Relaxed structures from a DFT study of N on O's site next to Nb on Hf's site in HfO2 (P21/c)

They can include metastable forms and reference structures, such as a clean host or a free molecule. Learned potentials proposed many of the starting structures, and made any amorphous part.

A periodic cell (Hf47NNbO95), relaxed in r2SCAN:
144
Lattice="-4.2421 10.3633 -5.2226 4.2421 10.3633 5.2226 11.0983 -5.1817 -5.2226" pbc="T T T"
Hf 7.74 7.56 -8.944
O 6.17 6.499 -7.958
N 6.72 4.015 -7.665
O 6.675 9.117 -7.726
O 8.494 1.728 -7.011
O 8.457 6.835 -7.018
O 3.373 6.911 -7.018
Hf 5.097 7.994 -6.754
Hf 5.126 2.836 -6.741
Hf -0.017 7.99 -6.747
Nb 7.291 5.362 -6.39
Hf 7.309 0.22 -6.308
Hf 2.199 5.399 -6.307
Hf 2.198 10.581 -6.309
Hf 7.312 10.58 -6.312
O 8.984 4.353 -6.058
O 9.035 -0.861 -6.037
O 3.91 4.307 -6.019
O -1.189 9.505 -6.041
O 3.923 9.508 -6.037
O 9.02 9.472 -6.028
O 5.779 6.462 -5.401
O 10.857 -3.845 -5.34
O 5.747 1.347 -5.327
O 10.854 1.337 -5.337
O 0.625 6.517 -5.331
O 10.841 6.514 -5.335
O 0.626 11.7 -5.331
O 5.744 11.692 -5.336
O 10.841 11.697 -5.334
O 6.249 3.868 -5.089
O 1.12 9.029 -5.111
O 6.222 9.002 -5.114
O 8.05 0.862 -4.405
O 8.027 6.016 -4.423
O 2.946 6.057 -4.415
O -2.173 11.233 -4.418
O 2.935 11.227 -4.404
O 8.05 11.216 -4.411
Hf 9.772 -0.213 -4.136
Hf 4.659 4.958 -4.133
Hf 9.756 4.975 -4.131
Hf -0.454 10.147 -4.139
Hf 4.662 10.147 -4.134
Hf 9.777 10.146 -4.13
Hf 9.796 15.328 -4.115
Hf 6.879 2.374 -3.694
Hf 11.981 2.378 -3.7
Hf 6.891 7.542 -3.714
Hf 1.763 7.559 -3.699
Hf 11.986 7.552 -3.696
Hf 1.761 12.736 -3.695
Hf 6.889 12.736 -3.691
Hf 11.975 12.763 -3.683
O 8.599 -1.721 -3.423
O 8.607 3.446 -3.429
O 3.483 3.46 -3.416
O -1.61 8.624 -3.433
O 3.485 8.64 -3.424
O 8.605 8.624 -3.427
O -1.639 13.809 -3.402
O 3.481 13.821 -3.421
O 8.606 13.818 -3.426
O 5.302 1.257 -2.72
O 10.414 1.26 -2.725
O 0.185 6.447 -2.718
O 5.308 6.444 -2.749
O 10.411 6.434 -2.724
O 0.182 11.618 -2.72
O 5.3 11.623 -2.725
O 10.419 11.614 -2.718
O 5.303 16.802 -2.722
O 5.796 -1.254 -2.498
O 0.679 3.932 -2.5
O 5.792 3.926 -2.489
O 10.913 3.926 -2.496
O 0.687 9.11 -2.497
O 5.802 9.111 -2.503
O 10.91 9.105 -2.497
O 0.669 14.284 -2.486
O 5.796 14.29 -2.497
O 2.498 1.729 -1.802
O 7.613 1.733 -1.794
O 12.727 1.719 -1.803
O 2.507 6.904 -1.803
O 7.615 6.905 -1.804
O 12.725 6.909 -1.797
O 2.495 12.093 -1.793
O 7.623 12.089 -1.806
O 2.498 17.276 -1.798
Hf -0.892 2.809 -1.528
Hf 4.222 2.807 -1.518
Hf 9.342 2.807 -1.52
Hf -0.894 7.987 -1.532
Hf 4.231 7.993 -1.529
Hf 9.339 7.988 -1.52
Hf -0.89 13.166 -1.515
Hf 4.224 13.174 -1.522
Hf 1.327 0.216 -1.095
Hf 1.328 5.403 -1.088
Hf 6.442 5.398 -1.088
Hf 11.562 5.393 -1.077
Hf 1.325 10.58 -1.088
Hf 6.448 10.589 -1.095
Hf 1.325 15.769 -1.08
O 3.042 4.31 -0.8
O 8.164 4.318 -0.813
O 13.278 4.312 -0.806
O 3.044 9.495 -0.814
O 8.167 9.5 -0.814
O 3.047 14.686 -0.812
O 4.866 6.512 -0.12
O 9.982 6.517 -0.11
O 4.867 11.698 -0.115
O 0.246 3.847 0.108
O 5.357 3.848 0.122
O 10.473 3.844 0.116
O 0.207 9.031 0.102
O 5.359 9.026 0.108
O 10.476 9.031 0.113
O 0.241 14.203 0.111
O 5.356 14.212 0.114
O 0.253 19.389 0.096
O 2.061 6.044 0.816
O 7.179 6.045 0.811
O 12.293 6.044 0.823
O 2.056 11.219 0.813
O 7.179 11.23 0.811
O 2.054 16.407 0.82
Hf 3.782 4.961 1.095
Hf 8.904 4.963 1.09
Hf 3.789 10.144 1.084
Hf 8.903 10.15 1.088
Hf 3.778 15.334 1.088
Hf 6.005 7.555 1.52
Hf 11.12 7.553 1.524
Hf 6.003 12.739 1.521
O 2.607 8.637 1.796
O 7.728 8.636 1.796
O 2.612 13.812 1.795
O 4.433 6.436 2.496
O 4.43 11.62 2.494
O 4.922 9.108 2.715
Hf 3.35 7.991 3.699

A periodic cell (Hf47NNbO95, charge -1, net moment 1 μB), relaxed in r2SCAN:
144
Lattice="-4.2421 10.3633 -5.2226 4.2421 10.3633 5.2226 11.0983 -5.1817 -5.2226" pbc="T T T"
Hf 7.752 7.545 -8.928
O 6.174 6.438 -7.945
O 6.667 3.927 -7.715
O 6.671 9.11 -7.727
O 8.482 1.732 -7.018
O 3.372 6.911 -7.016
O 8.481 6.914 -7.011
Hf 5.094 2.81 -6.745
Hf -0.029 7.992 -6.749
Hf 5.1 7.991 -6.75
Hf 7.313 0.217 -6.311
Hf 2.195 5.4 -6.308
Hf 7.31 5.399 -6.308
Hf 2.193 10.578 -6.309
Hf 7.319 10.587 -6.318
O 9.037 -0.856 -6.037
O 3.923 4.325 -6.033
O 9.032 4.32 -6.037
O -1.182 9.509 -6.039
O 3.921 9.5 -6.038
O 9.041 9.503 -6.04
O 10.84 -3.851 -5.336
O 5.743 1.339 -5.336
O 10.848 1.33 -5.339
O 0.626 6.518 -5.334
O 5.738 6.518 -5.333
O 10.857 6.51 -5.333
O 0.625 11.699 -5.333
O 5.74 11.698 -5.335
O 10.862 11.7 -5.332
O 6.23 3.849 -5.105
O 1.122 9.029 -5.106
O 6.233 9.024 -5.121
O 8.045 0.859 -4.404
O 2.935 6.049 -4.403
O 8.048 6.038 -4.405
O -2.18 11.221 -4.394
O 2.937 11.224 -4.41
O 8.049 11.225 -4.41
Hf 9.774 -0.219 -4.137
Hf 4.657 4.963 -4.127
Hf 9.774 4.961 -4.131
Hf 4.665 10.147 -4.141
Hf 9.78 10.148 -4.14
Hf -0.465 10.151 -4.136
Hf 9.773 15.328 -4.138
Hf 6.871 2.373 -3.696
Hf 11.99 2.369 -3.693
Hf 12.004 7.54 -3.697
Hf 1.76 7.563 -3.695
Hf 6.878 7.557 -3.702
Hf 1.759 12.731 -3.695
Hf 6.877 12.742 -3.7
Hf 11.987 12.737 -3.703
O 8.6 -1.731 -3.426
O 3.483 3.453 -3.429
O 8.594 3.451 -3.426
O -1.621 8.629 -3.425
O 3.481 8.649 -3.413
O 8.606 8.629 -3.436
O -1.623 13.809 -3.424
O 3.487 13.806 -3.422
O 8.598 13.821 -3.421
O 5.302 1.252 -2.725
O 10.396 1.253 -2.722
O 0.19 6.444 -2.725
O 5.302 6.441 -2.719
O 10.412 6.436 -2.723
O 0.192 11.615 -2.716
O 5.305 11.619 -2.727
O 10.415 11.623 -2.725
O 5.306 16.799 -2.721
O 5.801 -1.256 -2.497
O 0.685 3.937 -2.502
O 5.792 3.928 -2.494
O 10.893 3.926 -2.493
O 0.692 9.11 -2.487
O 5.805 9.111 -2.528
O 10.909 9.113 -2.5
O 0.691 14.273 -2.494
O 5.795 14.29 -2.493
O 2.505 1.717 -1.815
O 7.606 1.731 -1.793
O 12.718 1.722 -1.812
O 2.498 6.921 -1.789
O 7.61 6.918 -1.796
O 12.715 6.922 -1.784
O 2.507 12.077 -1.794
O 7.615 12.103 -1.803
O 2.501 17.271 -1.793
Hf -0.884 2.804 -1.526
Hf 4.215 2.805 -1.529
Hf 9.334 2.807 -1.52
Hf -0.887 7.991 -1.522
Hf 4.239 7.989 -1.523
Hf 9.341 7.991 -1.527
Hf -0.884 13.166 -1.521
Hf 4.226 13.167 -1.517
Hf 1.299 0.196 -1.133
Hf 1.328 5.401 -1.09
Hf 6.438 5.408 -1.067
Hf 11.552 5.396 -1.084
Hf 1.343 10.575 -1.058
Hf 6.438 10.58 -1.095
Hf 1.324 15.765 -1.092
O 3.049 4.318 -0.82
O 8.159 4.322 -0.816
O 13.262 4.318 -0.801
O 3.085 9.504 -0.77
O 8.183 9.516 -0.832
O 3.052 14.678 -0.812
O 4.848 6.522 -0.103
O 9.975 6.519 -0.111
O 4.868 11.691 -0.115
O 5.417 9.028 0.036
O 0.25 3.84 0.108
O 5.357 3.843 0.116
O 10.465 3.848 0.116
O 0.236 9.022 0.11
O 10.48 9.027 0.113
O 0.249 14.202 0.113
O 5.361 14.207 0.113
O 0.245 19.395 0.13
O 2.057 6.03 0.812
O 7.162 6.034 0.822
O 12.284 6.043 0.82
O 2.066 11.207 0.841
O 7.192 11.231 0.796
O 2.067 16.408 0.815
Hf 3.79 4.961 1.092
Hf 8.879 4.974 1.091
Nb 3.831 10.102 1.104
Hf 8.9 10.141 1.082
Hf 3.789 15.328 1.089
Hf 5.951 7.617 1.546
Hf 11.114 7.554 1.526
Hf 5.995 12.717 1.518
O 2.563 8.647 1.789
O 7.744 8.622 1.784
O 2.609 13.829 1.802
O 4.418 6.401 2.507
O 4.41 11.667 2.493
N 4.887 9.139 2.669
Hf 3.377 8.02 3.675

A periodic cell (Hf47NNbO95, charge -2, net moment 2 μB), relaxed in r2SCAN:
144
Lattice="-4.2421 10.3633 -5.2226 4.2421 10.3633 5.2226 11.0983 -5.1817 -5.2226" pbc="T T T"
Hf 7.745 7.553 -8.926
O 6.152 6.519 -7.965
N 6.665 3.967 -7.732
O 6.668 9.132 -7.724
O 8.486 1.69 -7.025
O 3.365 6.919 -7.012
O 8.493 6.899 -7.04
Hf 5.148 2.846 -6.78
Hf -0.015 7.992 -6.75
Hf 5.104 7.988 -6.75
Hf 7.281 5.371 -6.354
Hf 7.297 0.222 -6.317
Hf 2.202 5.391 -6.306
Hf 2.192 10.582 -6.304
Hf 7.318 10.586 -6.309
O -1.174 9.518 -6.058
O 9.029 -0.879 -6.028
O 3.906 4.32 -6.015
O 9.041 4.316 -6.021
O 3.917 9.508 -6.035
O 9.023 9.487 -6.031
O 10.862 -3.833 -5.339
O 5.747 1.342 -5.306
O 10.851 1.338 -5.34
O 0.63 6.52 -5.342
O 5.725 6.514 -5.336
O 10.851 6.515 -5.332
O 0.63 11.711 -5.331
O 5.73 11.691 -5.341
O 10.8 11.676 -5.341
O 6.225 3.855 -5.068
O 1.122 9.028 -5.109
O 6.231 9.021 -5.115
O 8.053 0.87 -4.409
O 2.928 6.046 -4.401
O 8.053 6.044 -4.383
O -2.167 11.244 -4.429
O 2.927 11.22 -4.399
O 8.038 11.217 -4.409
Hf 9.77 -0.212 -4.136
Hf 4.657 4.963 -4.136
Hf 9.762 4.964 -4.135
Hf -0.473 10.13 -4.133
Hf 4.659 10.144 -4.14
Hf 9.793 10.161 -4.124
Hf 9.834 15.276 -4.1
Hf 6.867 2.373 -3.696
Hf 11.985 2.38 -3.701
Hf 6.888 7.548 -3.708
Hf 11.989 7.548 -3.697
Hf 1.754 7.554 -3.699
Hf 1.75 12.737 -3.691
Hf 6.876 12.731 -3.687
Nb 11.896 12.758 -3.659
O 8.585 -1.705 -3.415
O 8.596 3.45 -3.418
O 3.482 3.457 -3.417
O -1.614 8.637 -3.432
O 3.487 8.63 -3.429
O 8.606 8.634 -3.42
O -1.628 13.831 -3.421
O 3.48 13.807 -3.434
O 8.524 13.845 -3.418
O 5.295 1.259 -2.714
O 10.41 1.268 -2.728
O 0.199 6.43 -2.725
O 5.307 6.44 -2.723
O 10.419 6.434 -2.718
O 0.184 11.61 -2.721
O 5.275 11.613 -2.727
O 10.304 11.566 -2.654
O 5.305 16.802 -2.729
O 5.793 -1.247 -2.498
O 0.685 3.92 -2.488
O 5.788 3.926 -2.481
O 10.908 3.924 -2.495
O 0.694 9.101 -2.495
O 5.8 9.113 -2.507
O 10.93 9.085 -2.496
O 0.68 14.291 -2.49
O 5.774 14.294 -2.497
O 2.499 1.742 -1.802
O 7.608 1.73 -1.79
O 12.728 1.72 -1.808
O 2.506 6.909 -1.798
O 7.606 6.921 -1.784
O 12.738 6.89 -1.801
O 2.491 12.089 -1.793
O 7.581 12.101 -1.799
O 2.513 17.277 -1.814
Hf -0.923 7.99 -1.551
Hf -0.888 2.806 -1.518
Hf 4.215 2.811 -1.515
Hf 9.337 2.809 -1.522
Hf 4.231 7.992 -1.531
Hf 9.343 7.987 -1.525
Hf -0.898 13.173 -1.52
Hf 4.223 13.166 -1.524
Hf 1.317 0.208 -1.095
Hf 1.321 5.403 -1.088
Hf 6.437 5.401 -1.087
Hf 11.571 5.39 -1.064
Hf 1.316 10.572 -1.087
Hf 6.451 10.593 -1.097
Hf 1.337 15.789 -1.052
O 3.05 4.326 -0.806
O 8.156 4.322 -0.818
O 13.248 4.272 -0.797
O 3.052 9.499 -0.821
O 8.172 9.508 -0.817
O 3.054 14.672 -0.832
O 4.866 6.519 -0.114
O 9.974 6.511 -0.112
O 4.866 11.694 -0.113
O 0.264 19.433 0.018
O 10.452 3.84 0.113
O 0.251 3.859 0.116
O 5.357 3.855 0.124
O 0.252 9.029 0.113
O 5.362 9.022 0.097
O 10.472 9.02 0.113
O 0.246 14.201 0.118
O 5.361 14.204 0.11
O 7.173 6.037 0.814
O 12.295 6.047 0.82
O 2.067 6.054 0.811
O 2.064 11.216 0.81
O 7.173 11.221 0.819
O 2.08 16.365 0.793
Hf 3.79 4.97 1.101
Hf 8.899 4.961 1.09
Hf 3.793 10.142 1.078
Hf 8.909 10.153 1.085
Hf 3.761 15.337 1.078
Hf 11.131 7.541 1.521
Hf 6.007 7.558 1.517
Hf 6.002 12.742 1.525
O 2.614 8.64 1.799
O 7.737 8.63 1.783
O 2.627 13.788 1.794
O 4.438 6.446 2.498
O 4.433 11.611 2.494
O 4.938 9.106 2.685
Hf 3.366 7.994 3.707

A periodic cell (Hf95NNbO191), relaxed in r2SCAN:
288
Lattice="11.9696 0 -10.4452 -14.469 -5.1817 -5.2226 -8.4842 10.3633 -10.4452" pbc="T T T"
O -6.56 6.437 -23.612
N -11.12 4.016 -23.334
O -4.246 6.909 -22.687
Hf -7.635 2.805 -22.422
Hf -2.516 7.989 -22.412
Nb -10.551 5.362 -22.059
Hf -5.418 5.398 -21.979
O -13.93 4.307 -21.688
O -8.856 4.354 -21.727
O -6.989 1.336 -21.002
O -7.001 6.513 -21.004
O -1.876 6.515 -21.004
O -6.534 3.849 -20.789
O -11.591 3.866 -20.759
O -1.382 9.028 -20.777
O -4.68 0.865 -20.076
O -9.815 6.014 -20.091
O -4.687 6.04 -20.077
O 0.437 6.044 -20.08
Hf -13.181 4.955 -19.802
Hf -8.085 4.974 -19.802
Hf -2.953 4.968 -19.803
Hf 2.182 10.148 -19.784
Hf -10.962 2.372 -19.363
Hf -5.858 2.377 -19.368
Hf -5.853 7.554 -19.365
Hf -0.726 7.556 -19.36
O -9.233 3.442 -19.102
O -14.355 3.454 -19.086
O -4.133 3.458 -19.096
O -4.131 8.634 -19.093
O 0.991 8.64 -19.093
O -7.424 1.255 -18.391
O -2.311 1.259 -18.393
O -12.533 6.442 -18.418
O -7.431 6.435 -18.395
O -2.314 6.441 -18.392
O 2.806 6.435 -18.385
O -6.93 -1.256 -18.167
O -17.157 3.926 -18.167
O -12.046 3.923 -18.161
O -6.931 3.927 -18.167
O -1.818 3.93 -18.169
O -1.819 9.109 -18.166
O -10.228 1.73 -17.462
O -5.116 1.731 -17.469
O 0 1.728 -17.465
O -10.226 6.905 -17.475
O -5.119 6.912 -17.466
O 0.008 6.908 -17.473
O 5.122 6.911 -17.454
Hf -3.392 -2.372 -17.197
Hf -13.617 2.805 -17.187
Hf -8.501 2.806 -17.191
Hf -3.39 2.812 -17.194
Hf 1.725 2.809 -17.19
Hf -8.504 7.988 -17.191
Hf -3.389 7.99 -17.192
Hf 1.755 8.017 -17.188
Hf -11.4 0.215 -16.754
Hf -6.288 0.218 -16.757
Hf -1.174 0.22 -16.758
Hf -16.512 5.399 -16.756
Hf -11.398 5.397 -16.76
Hf -6.288 5.398 -16.755
Hf -1.165 5.409 -16.76
Hf 3.94 5.402 -16.754
O -9.674 -0.862 -16.483
O -4.562 -0.859 -16.483
O -19.899 4.325 -16.487
O -14.79 4.318 -16.48
O -9.674 4.32 -16.485
O -4.564 4.321 -16.482
O 0.552 4.319 -16.479
O -4.564 9.502 -16.483
O -2.741 -3.842 -15.785
O -12.974 1.332 -15.777
O -7.861 1.336 -15.78
O -2.746 1.337 -15.783
O 2.364 1.333 -15.776
O -12.971 6.515 -15.791
O -7.861 6.517 -15.781
O -2.745 6.518 -15.78
O 2.375 6.527 -15.771
O -7.365 -1.335 -15.556
O -2.254 -1.333 -15.56
O -17.591 3.847 -15.556
O -12.479 3.845 -15.554
O -7.366 3.847 -15.554
O -2.253 3.847 -15.556
O 2.862 3.847 -15.554
O -7.366 9.028 -15.558
O -2.254 9.03 -15.553
O -0.43 -4.31 -14.863
O -10.664 0.859 -14.852
O -5.55 0.868 -14.856
O -0.439 0.859 -14.852
O 4.676 0.859 -14.852
O -15.775 6.045 -14.854
O -10.663 6.044 -14.858
O -5.55 6.044 -14.854
O -0.434 6.046 -14.854
O 4.677 6.037 -14.847
Hf -8.938 -0.218 -14.579
Hf -3.827 -0.209 -14.581
Hf 1.282 -0.221 -14.575
Hf -19.165 4.965 -14.585
Hf -14.05 4.964 -14.581
Hf -8.939 4.965 -14.578
Hf -3.824 4.965 -14.581
Hf 1.29 4.967 -14.58
Hf 6.402 4.962 -14.58
Hf -3.826 10.146 -14.58
Hf -1.617 -2.803 -14.168
Hf -6.722 -2.811 -14.145
Hf -16.95 2.376 -14.143
Hf -11.836 2.373 -14.143
Hf -6.725 2.377 -14.142
Hf -1.611 2.377 -14.146
Hf 3.504 2.372 -14.144
Hf -11.835 7.556 -14.146
Hf -6.723 7.555 -14.144
Hf -1.61 7.555 -14.144
O -10.112 -1.731 -13.872
O -5.001 -1.718 -13.868
O -20.32 3.444 -13.878
O 5.231 3.448 -13.871
O -15.225 3.453 -13.871
O -10.112 3.453 -13.871
O -4.999 3.456 -13.868
O 0.115 3.453 -13.868
O -10.113 8.636 -13.872
O -4.998 8.634 -13.871
O 0.103 -1.736 -13.849
O -3.187 -3.863 -13.182
O -13.41 1.255 -13.168
O -8.296 1.257 -13.169
O -3.185 1.263 -13.17
O 1.931 1.25 -13.168
O 7.046 1.254 -13.168
O -13.41 6.438 -13.173
O -8.296 6.439 -13.168
O -3.183 6.438 -13.168
O 1.931 6.435 -13.164
O -7.801 9.109 -12.951
O -12.916 -1.257 -12.945
O -7.804 -1.254 -12.943
O 2.413 -1.264 -12.935
O -2.682 -1.244 -12.949
O -18.024 3.929 -12.943
O -12.916 3.926 -12.944
O -7.803 3.929 -12.941
O -2.687 3.927 -12.943
O 2.426 3.923 -12.943
O -5.983 -3.453 -12.242
O -0.9 -3.528 -12.241
O -16.213 1.729 -12.243
O -11.099 1.73 -12.242
O -5.988 1.733 -12.24
O -0.87 1.72 -12.243
O 4.24 1.728 -12.241
O 9.356 1.728 -12.244
O -11.1 6.91 -12.246
O -5.986 6.914 -12.241
O -0.873 6.909 -12.241
Hf -9.374 -2.374 -11.969
Hf -4.26 -2.369 -11.978
Hf 0.851 -2.381 -11.963
Hf -14.488 2.808 -11.968
Hf -9.374 2.811 -11.967
Hf -4.263 2.811 -11.967
Hf 0.853 2.807 -11.969
Hf 5.968 2.805 -11.968
Hf -9.375 7.993 -11.968
Hf -4.261 7.99 -11.968
Hf -7.156 -4.965 -11.531
Hf -17.387 0.218 -11.532
Hf -12.272 0.217 -11.533
Hf -7.16 0.218 -11.532
Hf -2.048 0.219 -11.536
Hf 3.069 0.216 -11.532
Hf 8.19 0.214 -11.524
Hf -12.27 5.4 -11.534
Hf -7.161 5.406 -11.524
Hf -2.047 5.398 -11.53
O -15.661 -0.86 -11.26
O -10.548 -0.862 -11.259
O -5.436 -0.856 -11.26
O -0.339 -0.891 -11.252
O 4.791 -0.865 -11.258
O -15.667 4.317 -11.257
O -10.547 4.32 -11.258
O -5.436 4.325 -11.257
O -0.322 4.317 -11.258
O -10.546 9.497 -11.252
O -3.579 -3.901 -10.624
O -8.73 -3.847 -10.557
O -13.845 1.336 -10.558
O -8.733 1.337 -10.556
O -3.617 1.33 -10.559
O 1.49 1.328 -10.558
O 6.608 1.334 -10.556
O -8.738 6.523 -10.553
O -3.618 6.517 -10.554
O -3.136 -1.36 -10.338
O -13.352 -1.334 -10.334
O -8.239 -1.335 -10.332
O 1.983 -1.342 -10.337
O -13.353 3.847 -10.333
O -8.238 3.848 -10.33
O -3.128 3.845 -10.333
O 1.989 3.842 -10.334
O -8.23 9.031 -10.348
O -6.411 -4.309 -9.637
O -11.535 0.863 -9.632
O -6.423 0.861 -9.628
O -1.312 0.854 -9.63
O 3.802 0.858 -9.631
O 8.922 0.866 -9.625
O -6.428 6.045 -9.623
O -1.309 6.042 -9.629
Hf -14.924 -0.214 -9.359
Hf -9.81 -0.215 -9.357
Hf -4.698 -0.219 -9.358
Hf 0.415 -0.221 -9.357
Hf 5.532 -0.219 -9.356
Hf -9.806 4.97 -9.354
Hf -4.706 4.97 -9.356
Hf 0.417 4.963 -9.357
Hf -12.708 -2.806 -8.924
Hf -7.595 -2.808 -8.922
Hf -2.469 -2.824 -8.939
Hf -12.706 2.377 -8.922
Hf -7.595 2.374 -8.92
Hf -2.484 2.374 -8.922
Hf 2.632 2.372 -8.921
Hf -7.607 7.583 -8.906
O -16.098 -1.728 -8.65
O -0.754 -1.741 -8.653
O -10.984 -1.725 -8.646
O -5.873 -1.726 -8.648
O -5.869 3.45 -8.648
O -0.757 3.449 -8.65
O -10.983 3.455 -8.646
O -9.167 -3.926 -7.946
O -9.168 1.255 -7.944
O -4.055 1.256 -7.948
O 1.058 1.253 -7.947
O 6.174 1.257 -7.946
O -4.06 6.446 -7.939
O -13.787 -1.252 -7.724
O -8.674 -1.256 -7.718
O -3.558 -1.256 -7.726
O 1.55 -1.257 -7.724
O -8.672 3.925 -7.718
O -3.561 3.93 -7.722
O -11.969 -3.452 -7.025
O -6.853 -3.457 -7.024
O -6.858 1.729 -7.017
O -1.746 1.73 -7.02
O 3.369 1.729 -7.02
Hf -5.129 -2.372 -6.752
Hf -10.246 -2.374 -6.746
Hf -5.133 2.808 -6.746
Hf -0.021 2.808 -6.747
Hf -13.142 -4.965 -6.316
Hf -8.03 0.217 -6.308
Hf -2.919 0.216 -6.314
Hf 2.196 0.217 -6.311
O -11.425 -0.869 -6.027
O -6.306 -0.866 -6.035
O -1.193 -0.863 -6.041
O -6.304 4.321 -6.037
O -9.6 -3.845 -5.335
O -4.491 1.333 -5.335
O 0.623 1.335 -5.337
O -9.113 -1.334 -5.104
O -3.995 -1.336 -5.112
O -3.994 3.845 -5.111
O -2.18 0.861 -4.411
O 2.934 0.863 -4.411
Hf -5.567 -0.218 -4.133
Hf -0.455 -0.217 -4.137
Hf -8.465 -2.81 -3.698
Hf -3.354 2.371 -3.7
O -6.744 -1.728 -3.422
O 0.188 1.258 -2.727
O -4.431 -1.257 -2.498
